DFT (r2SCAN) predicts that ZrCo₂Ga₅ (space group #139) has an elastic stiffness C11 of 221 GPa, an elastic stiffness C12 of 51.5 GPa, an elastic stiffness C13 of 93.4 GPa, an elastic stiffness C33 of 210 GPa, an elastic stiffness C44 of 84.0 GPa and an elastic stiffness C66 of 84.2 GPa.
r2SCAN+rVV10 predicts that K₃AlAs₂ (space group #2) has an elastic stiffness C11 of 31.2 GPa, an elastic stiffness C12 of 11.1 GPa, an elastic stiffness C13 of 12.8 GPa, an elastic stiffness C22 of 32.0 GPa, an elastic stiffness C23 of 15.9 GPa and an elastic stiffness C33 of 36.8 GPa.
DFT (r2SCAN) gives ZrF₄ (space group #14) an elastic stiffness C46 of 7.5 GPa.
DFT (r2SCAN) gives YCu₃(OH)₆Cl₃ (space group #164) an elastic stiffness C11 of 126 GPa, an elastic stiffness C12 of 51.2 GPa, an elastic stiffness C13 of 35.1 GPa, an elastic stiffness C33 of 104 GPa, an elastic stiffness C44 of 19.1 GPa and an elastic stiffness C14 of 3.2 GPa.
r2SCAN+rVV10 predicts that PaCl5 (space group C2/c) has an elastic stiffness C11 of 15.4 GPa, an elastic stiffness C12 of 4.8 GPa, an elastic stiffness C13 of 7.4 GPa, an elastic stiffness C22 of 19.2 GPa, an elastic stiffness C23 of 7.0 GPa and an elastic stiffness C33 of 67.3 GPa.
DFT (r2SCAN) predicts that Zr₃Ni (space group #63) has an elastic stiffness C44 of 37.9 GPa, an elastic stiffness C55 of 39.5 GPa and an elastic stiffness C66 of 30.2 GPa.
r2SCAN+U predicts that BaNd₂CoO₅ (space group #71) has an elastic stiffness C44 of 37.1 GPa, an elastic stiffness C55 of 79.0 GPa and an elastic stiffness C66 of 34.8 GPa.
DFT (r2SCAN) gives BaMgAg2 (space group R-3m) an elastic stiffness C11 of 68.5 GPa, an elastic stiffness C12 of 30.9 GPa, an elastic stiffness C13 of 19.2 GPa, an elastic stiffness C33 of 47.9 GPa, an elastic stiffness C44 of 12.2 GPa and an elastic stiffness C14 of -0.6 GPa.